Calculated properties

Crystal & Case & Theory & Weight of N-centered 2p orbitals in the vertical-ionization hole orbital [%] & r.m.s. radius of the orbital that loses an electron on vertical ionisation [angstrom] \\
\hline
gaseous ZnCl(NH2) & name: amidochlorozinc & ωB97M-V//ωB97X-D3(BJ) & 91 & 1.3 \\